## Mg₆CdZnO₈ (#65)
r²SCAN results
lattice constant a: 6.077 Å
lattice constant b: 17.25 Å
lattice constant c: 3.027 Å

## Ba6RuOsN6O (R3)
GGA-PBEsol results
net moment: 0.10 μB/atom

## Rh₂NiGa₃ (#123), neutral Rh antisite on the Ni site, supercell of 24 atoms
GGA-PBEsol results
density of states within about 0.4 eV of the Fermi level: 0.448 states/eV per atom

## TiNbCo₂Pt₂Al₂ (#21)
DFT-LDA results
remark: doubtful: it includes the strain energy of another functional's geometry
energy of mixing from TiCoPtAl and NbCoPtAl in the I-4m2 structure: 10.12 meV/atom